Computed values

Formula	Space group	Case	Method	Remark	Result
LaPtGa2(001) surface	Cmcm, orthorhombic	slab thickness = 8.6 Å	mTASK	-	work function 3.33 eV
La4Pd2Sn5	C2/m	(110) surface, 12.9 Å film	r2SCAN	-	surface energy 1.10 J/m2
K2FeCuC6N6	P-1, triclinic	V_N^0 (site 3 of 3), supercell size: 32 atoms	PBEsol+SOC	-	net spin moment of the cell 0.998 μB; largest spin moment on one atom 0.471 μB; largest orbital moment on one atom, in size 0.078 μB
LaNiGe	P6_3/mmc, hexagonal	V_Ni^0, supercell size: 24 atoms	r2SCAN	-	mean outward shift of the defect site's first shell of neighbours 0.120 Å; largest shift of a host atom 0.120 Å
Ba3Au4Cu2(010) surface	C2/m, monoclinic	slab thickness = 6.9 Å	optB88-vdW	doubtful: it includes the strain energy of another functional's geometry	surface energy 1.02 J/m2
Au2HgO4	I4_1/a, tetragonal	-	optB88-vdW	doubtful: it includes the strain energy of another functional's geometry	energy of formation -0.42 eV/atom
Fe7Rh	Im-3m	-	WC	-	density of states within about 0.4 eV of the Fermi level 0.879 states/eV per atom; spin polarisation near the Fermi level 7.51 %; largest spin moment on one atom 2.549 μB
PbSnSSe(10-10) surface	R-3m, rhombohedral	slab thickness = 3.6 Å	r2SCAN	-	surface energy 0.39 J/m2
YPdCd	P-62m, hexagonal	-	PET-MAD-S 1.6 (machine-learned potential)	-	elastic constant C44 39.23 GPa; highest zone-centre vibration of the computed cell 170.1 cm⁻¹; Poisson's ratio (Hill average) 0.359; longitudinal speed of sound in a polycrystal 3.733 km/s; transverse speed of sound in a polycrystal 1.751 km/s; elastic Debye temperature 210.7 K
LaCu2Zn2	I4/mmm, tetragonal	-	r2SCAN	-	density of states within about 0.4 eV of the Fermi level 0.615 states/eV per atom
Pt4AuSn	P2_1/m, monoclinic	-	r2SCAN	-	density of states within about 0.4 eV of the Fermi level 0.522 states/eV per atom
Cd7Se6Te	R3m, rhombohedral	V_Cd^0 (site 7 of 7), vs. pure elements, 42 atoms/cell	LDA	-	defect formation energy 3.15 eV
Sn2F3Cl	P2_13, cubic	S_Cl, substitution level 1/4	HSE06	-	theoretical widest gap near the Fermi level 3.406 eV; theoretical gap between filled and empty levels 0.000 eV; net spin moment of the cell 0.989 μB; largest spin moment on one atom 0.324 μB
TaP	I41md	Mn substituting for Ta, 1 in 18	r²SCAN+rVV10	doubtful: the moment doesn't fit the electron count, so bands are partly filled on this k-mesh	theoretical gap between filled and empty levels 0.000 eV
GdYC4	Cmmm	-	PBEsol	-	density 5.944 g/cm³; mean distance to the nearest neighbour 1.681 Å; mean distance from Y to its 10 nearest neighbours 2.615 Å; mean distance from Gd to its 10 nearest neighbours 2.615 Å
Heusler ScCu2Al(110) surface	-	slab thickness = 4.3 Å	SOGGA	-	density of states within about 0.2 eV of the Fermi level 0.503 states/eV per atom
Nb6TaMo4Ti	Immm	-	r2SCAN	-	energy of formation -0.08 eV/atom
YTaAl	P4/nmm, tetragonal	V_Y^0, supercell size: 24 atoms	OFR2	-	density of states within about 0.4 eV of the Fermi level 0.889 states/eV per atom
As2O3	C2	sheet, 2 layers	HSE06+D3	-	cleavage energy 0.15 J/m2
BaZn2Sb2(100) surface	P4/nmm, tetragonal	slab thickness = 5.0 Å	PBEsol	-	work function 3.95 eV
Mn2Fe4GeGa	Amm2, orthorhombic	-	PBEsol	-	density 8.699 g/cm³; mean distance to the nearest neighbour 2.448 Å; lattice constant a 4.087 Å; lattice constant b 5.068 Å; lattice constant c 8.766 Å; mean distance from Mn to its 12 nearest neighbours 2.520 Å
Ta2Mo9(100) surface	P-1, triclinic	slab thickness = 15.5 Å	r2SCAN	-	surface energy 3.46 J/m2
Hf5Co2Sb	Fmmm, orthorhombic	Zr_Hf (3-fold site), substitution level 1/20	HSE12s	-	density of states within about 0.4 eV of the Fermi level 0.738 states/eV per atom
Mg2Ir2Si	C2/m, monoclinic	Ag_Ir, substitution level 1/12	r2SCAN	-	lattice constant a 8.616 Å; lattice constant b 8.646 Å; lattice constant c 4.382 Å; mean distance from the doped site to its 9 nearest neighbours 2.804 Å; change in volume per atom 0.560 %